DFT results

Task: estimate the r2SCAN+U result for triclinic V2Si2O7 (P-1).
Answer: largest atomic magnetic moment 1.55 μB, Js 0.00 T and ferromagnetic stabilization energy relative to the lowest competing magnetic order -4 meV per magnetic atom

Task: estimate the r²SCAN result for the (110) surface plane of monoclinic Ca2Sr3Ge2N6 (C2/m).
Answer: surface energy 1.02 J m-2

Task: estimate the r²SCAN result for hexagonal Laves phase Co2Mg.
Answer: net spin moment 1.08 μ_B/atom

Q: What does r2SCAN, of the electrons alone, at long wavelengths give for LiSrPO4 (P31c)?
A: The linear birefringence is 0.007 and the index of refraction (n) is 1.621.

Task: estimate the r2SCAN, from the optical spectrum result for Ba3LaV2Mo2O12 (Pn-3m) (wavelength: 555, thickness: 200).
Answer: conduction-electron plasma energy 1.47 eV

Task: estimate the r²SCAN result for the (001) surface plane of orthorhombic Sn2SrO5 (Cmcm).
Answer: surface energy 1.08 J m-2

Task: estimate the r²SCAN result for rhombohedral NiF3 (R-3c).
Answer: transparency bandwidth above the lowest plasmon energy 0.00 eV, width of the hyperbolic energy window 0.00 eV, CIELAB chroma 18, CIE L* 38, CIELAB a* 13 and color coordinate b* -13

Task: estimate the r²SCAN result for NaInP (C2/m).
Answer: crystal density 3.71 g cm⁻³, energy relative to competing phases 1 meV atom⁻¹ and E_coh 2.74 eV/atom